bcc Mo(110) / one sheet of 2H-MoS2 / bcc Mo(110) junction, listed from the bottom up, matched at 6:5:6 surface cells, strained by up to 1.5%, each crystal's close-packed rows turned from the last one's by 19° then 19°, taking the sheet's zigzag rows by LAK + Landauer transport (remark: the same calculation in r2SCAN missed its lab check on sharp joins of pure metals; an idealized interface) → specific resistance 2.44 fΩ m², average probability of electron reflection 72.8 %, ballistic Landauer conductance per unit area 0.2981 ×10¹⁵ S/m²
Σ55 (9-52)[11-2] symmetric tilt grain boundary in bcc W by PBEsol + spin-orbit coupling + Landauer transport (remark: the same calculation in r2SCAN missed its lab check) → specific resistance 1.71 fΩ m², average probability of electron reflection 57.3 %, ballistic Landauer conductance per unit area 0.3357 ×10¹⁵ S/m²
fcc Cu(111)/CsCl-type OsSi(110) interface, listed from the bottom up, matched at 18:8 surface cells, strained by up to 1.5%, close-packed rows parallel by PBEsol + Landauer transport (remark: the same calculation in r2SCAN missed its lab check on sharp joins of pure metals; an idealized interface) → specific resistance 4.55 fΩ m², mean probability of electron backscattering into the lower Cu for incidence from that side 85.2 %, average reflection probability of electrons arriving from the overlying OsSi 65.1 %, ballistic Landauer conductance per unit area 0.1652 ×10¹⁵ S/m²
Σ3 (11-1)/(-1-15)[1-10] asymmetric tilt interface of CsCl-structured RuAl by LAK + Landauer transport (remark: the same calculation in r2SCAN missed its lab check on pure metals' clean boundaries) → specific resistance 1.17 fΩ m², average reflection probability R for electrons incident from the (11-1) grain 62.4 %, average reflection probability R for electrons incident from the (-1-15) grain 59.6 %, ballistic Landauer conductance per unit area 0.5221 ×10¹⁵ S/m²
(321) twin boundary in θ-CuAl2 by PBEsol + Landauer transport (remark: the same calculation in r2SCAN missed its lab check on pure metals' clean boundaries; may include another fault beside the boundary) → specific resistance 1.11 fΩ m², average probability of electron reflection 51.8 %, ballistic Landauer conductance per unit area 0.4652 ×10¹⁵ S/m²
Σ3 CSL asymmetric tilt boundary in bcc Ta (GB planes (77-2) and (1 1 10), rotation axis [1-10]) by r2SCAN + Landauer transport (remark: this method missed its lab check) → specific resistance 0.601 fΩ m², average reflection probability R for electrons incident from the (77-2) grain 50.3 %, average reflection probability R for electrons incident from the (1 1 10) grain 51.9 %, ballistic Landauer conductance per unit area 0.8505 ×10¹⁵ S/m²
the fcc Ir(111) / 6.9 O atoms per nm² / fcc Ir(111) junction, listed from the bottom up, close-packed rows parallel, the two leads aligned by PBEsol + spin-orbit coupling + Landauer transport (remark: the same calculation in r2SCAN missed its lab check on sharp joins of pure metals; an idealized interface) → specific resistance 0.372 fΩ m², average probability of electron reflection 40.2 %, ballistic Landauer conductance per unit area 1.082 ×10¹⁵ S/m²
the fcc Rh(111) / 1 atomic plane of hcp Ti(0001) / fcc Rh(111) junction, listed from the bottom up, matched at 16:13:16 surface cells, strained by up to 1%, each crystal's close-packed rows turned from the last one's by 14° then 14°, the two leads twinned by LAK + Landauer transport (remark: the same calculation in r2SCAN missed its lab check on sharp joins of pure metals; an idealized interface) → specific resistance 0.903 fΩ m², average probability of electron reflection 66.9 %, ballistic Landauer conductance per unit area 0.7404 ×10¹⁵ S/m²
asymmetric 81° grain boundary (4 -1 -3)/(2 -1 -15) in D023 Al3Zr by LAK + Landauer transport (remark: the same calculation in r2SCAN missed its lab check on pure metals' clean boundaries; a form of nearly equal energy has another resistance) → specific resistance 3.24 fΩ m², average reflection probability R for electrons incident from the (4 -1 -3) grain 60.2 %, average reflection probability R for electrons incident from the (2 -1 -15) grain 50.6 %, ballistic Landauer conductance per unit area 0.1711 ×10¹⁵ S/m²
Σ13 (431)[-111] symmetric tilt grain boundary in bcc Mo by PBEsol + Landauer transport (remark: the same calculation in r2SCAN missed its lab check) → specific resistance 0.766 fΩ m², average probability of electron reflection 48.4 %, ballistic Landauer conductance per unit area 0.6316 ×10¹⁵ S/m²
the CsCl-type NiAl(110) / 6.9 B atoms per nm² / CsCl-type NiAl(110) junction, listed from the bottom up, close-packed rows parallel by LAK + Landauer transport (remark: the same calculation in r2SCAN missed its lab check on sharp joins of pure metals; an idealized interface; a lower structure may exist) → specific resistance 0.717 fΩ m², average probability of electron reflection 42.4 %, ballistic Landauer conductance per unit area 0.5905 ×10¹⁵ S/m²
fcc Ir(111) / ~10 Å melt-quenched Ta2N / fcc Ir(111) junction, mean of 3 small samples, listed from the bottom up, close-packed rows parallel, the two leads twinned by r2SCAN + Landauer transport (remark: this method missed its lab check on sharp joins of pure metals; a learned potential made the glass) → specific resistance 3.31 fΩ m²
Σ7 (111) twist grain boundary in fcc Au by PBEsol + Landauer transport (remark: the same calculation in r2SCAN missed its lab check) → specific resistance 0.149 fΩ m², average probability of electron reflection 11.1 %, ballistic Landauer conductance per unit area 0.7470 ×10¹⁵ S/m²
C40 TaSi2(0001) / 7 atomic planes of N-terminated rock-salt TiN(111) / C40 TaSi2(0001) junction, listed from the bottom up, matched at 3:7:3 surface cells, strained by up to 3%, each crystal's close-packed rows turned from the last one's by 17° then 17° by PBEsol + Landauer transport (remark: the same calculation in r2SCAN missed its lab check on sharp joins of pure metals; an idealized interface) → specific resistance 5.73 fΩ m², average probability of electron reflection 67.1 %, ballistic Landauer conductance per unit area 0.1172 ×10¹⁵ S/m²
the Σ27 (552)[1-10] symmetric tilt grain boundary in fcc Rh by r2SCAN + Landauer transport (remark: this method missed its lab check) → specific resistance 0.437 fΩ m², average probability of electron reflection 49.8 %, ballistic Landauer conductance per unit area 1.140 ×10¹⁵ S/m²
bcc W(110) / one sheet of graphene / fcc Cu(111) junction, listed from the bottom up, matched at 7:9:9 surface cells, strained by up to 2.6%, each crystal's close-packed rows turned from the last one's by 6° then 0°, taking the sheet's zigzag rows by PBEsol + Landauer transport (remark: the same calculation in r2SCAN missed its lab check on sharp joins of pure metals; an idealized interface) → specific resistance 4.60 fΩ m², mean probability of electron backscattering into the lower W for incidence from that side 80.6 %, average electron reflection coefficient, incident from the top Cu 84.2 %, ballistic Landauer conductance per unit area 0.1790 ×10¹⁵ S/m²
C at 12.3 atoms per nm² sandwiched between hcp Ru(0001) leads, listed from the bottom up, close-packed rows parallel by LAK + Landauer transport (remark: the same calculation in r2SCAN missed its lab check on sharp joins of pure metals; an idealized interface) → specific resistance 0.577 fΩ m², average probability of electron reflection 49.6 %, ballistic Landauer conductance per unit area 0.8602 ×10¹⁵ S/m²
Σ13 (510)[001] symmetric tilt grain boundary in C11b MoSi2 by PBEsol + Landauer transport (remark: the same calculation in r2SCAN missed its lab check on pure metals' clean boundaries; sensitive to the cell, as the crystal has few channels) → specific resistance 8.67 fΩ m², average probability of electron reflection 50.7 %, ballistic Landauer conductance per unit area 0.05846 ×10¹⁵ S/m²
the L12 Al3Sc(111) / C54 TiSi2(001) junction, listed from the bottom up, matched at 3:4 surface cells, strained by up to 2.7%, close-packed rows parallel, with a the shortest axis and c the longest by PBEsol + Landauer transport (remark: the same calculation in r2SCAN missed its lab check on sharp joins of pure metals; an idealized interface) → specific resistance 1.97 fΩ m², average electron backscattering probability at the interface for incidence from the lower Al3Sc 53.1 %, average reflection probability of electrons arriving from the overlying TiSi2 49.2 %, ballistic Landauer conductance per unit area 0.2592 ×10¹⁵ S/m²
twin boundary in MoP (WC-type, twin plane (20-25)) by r2SCAN + Landauer transport (remark: this method missed its lab check on pure metals' clean boundaries; a lower structure may exist; may depend on the cell's size; may not be converged) → specific resistance 1.91 fΩ m², average probability of electron reflection 58.0 %, ballistic Landauer conductance per unit area 0.3043 ×10¹⁵ S/m²
the hcp Ru(0001) / 6 atomic planes of O-terminated rutile RuO2(100) / hcp Ru(0001) junction, listed from the bottom up, matched at 12:5:12 surface cells, strained by up to 3%, close-packed rows parallel by LAK + Landauer transport (remark: the same calculation in r2SCAN missed its lab check on sharp joins of pure metals; an idealized interface; a layer is distorted or partly rebuilt) → specific resistance 1.87 fΩ m², average probability of electron reflection 76.3 %, ballistic Landauer conductance per unit area 0.4075 ×10¹⁵ S/m²
Σ57 (445)[1-10] symmetric tilt grain boundary in fcc Al by PBEsol + Landauer transport (remark: the same calculation in r2SCAN missed its lab check) → specific resistance 0.263 fΩ m², average probability of electron reflection 27.9 %, ballistic Landauer conductance per unit area 1.062 ×10¹⁵ S/m²
Σ13 CSL boundary in fcc Cu (symmetric tilt, (510) plane, [001] axis) by PBEsol + Landauer transport (remark: the same calculation in r2SCAN missed its lab check) → specific resistance 0.111 fΩ m², average probability of electron reflection 11.2 %, ballistic Landauer conductance per unit area 1.006 ×10¹⁵ S/m²
CsCl-type RuAl(110) / Si-terminated fluorite NiSi2(111) junction, listed from the bottom up, strained by up to 1.4%, each crystal's close-packed rows turned from the last one's by 9° by PBEsol + Landauer transport (remark: the same calculation in r2SCAN missed its lab check on sharp joins of pure metals; an idealized interface) → specific resistance 2.97 fΩ m², average electron backscattering probability at the interface for incidence from the lower RuAl 82.5 %, average reflection probability of electrons arriving from the overlying NiSi2 60.1 %, ballistic Landauer conductance per unit area 0.2399 ×10¹⁵ S/m²